First-principles data

We ran EV93 on MgSnO2 (Aem2) and found that its theoretical largest spacing between adjacent energy levels near the Fermi level is 1.465 eV and its theoretical occupied-unoccupied gap is 1.465 eV.

We ran r²SCAN on a neutral Sc vacancy (V_{Sc}) (site 1 of 2) in Sc6O5 (#12) (33-atom host supercell, O-rich regime) and found that its E_f is -4.7 eV.

When Ag substituting for Pd in ScPdNiSi3 (C2/m) (1 in 8) is calculated with r²SCAN, the ΔE_sub is 1.6 eV.

We ran HSE06 on Na4SnSe4 (#114) and found that its theoretical band gap is 2.5 eV. In experiments on Na4SnSe4 (tetragonal), the band gap is 2.17 eV (single crystal).

We ran PET-OMat-S (machine-learned potential) on Pt on the Ir site (Pt_{Ir}) in TiFeIrGa (#216) (1 out of 8) and found that its ΔE_sub is 0.0 eV.

When Fe3Ni4Ga (Fmmm) is calculated with r²SCAN, the theoretical band gap is 0.0 eV.

We ran MACE-MPA-0 (machine-learned potential) on KHfCl3 (#194) and found that its volume is 26 Å³ per atom.

When Ti5VN3 (#65) is calculated with SOGGA11, the density of electronic states g(E) within roughly 0.4 eV on either side of the Fermi level is 0.582 states/eV per atom.

We ran HSE06 on Sb substituting for Zn (site 3 of 3) in Mg2HgZn3S6 (Cm) (1 in 9) and found that its theoretical occupied-unoccupied gap is 1.054 eV, its total magnetization of the cell is 1 μB and its largest on-site spin moment is 0.517 μB.

We ran LDA on neutral antisite Sn on the Hf sublattice (Sn_{Hf}) (next to 3 S and 3 Se) in Hf2SnS4Se2 (#156) (36-atom supercell) and found that its theoretical occupied-unoccupied gap is 0.000 eV.

We ran GGA-PBEsol on Au3SnP7 (#11) and found that its density of electronic states g(E) within roughly 0.4 eV on either side of the Fermi level is 0.075 states/eV per atom.

When Te on the Br site (Te_{Br}) in Fr4ClBr3 (#221) (1 out of 12) is calculated with HSE06, the theoretical largest spacing between adjacent energy levels near the Fermi level is 2.290 eV, the theoretical occupied-unoccupied gap is 1.199 eV and the total magnetization of the cell is 1 μB.